| compound | system | functional | remark | length of the new Pt-Br bond in the product [Å] |
|---|---|---|---|---|
| Pt(111), with a quarter layer of O in fcc hollows (2×2) | etch step *Pt + *OH + HBr(g) → *Pt-Br + H2O(g) (HBr turning OH into H2O; once the site has reacted with 1 HBr), 1.07 nm² cell | r2SCAN+rVV10 | its electronic state is in doubt | 2.55 |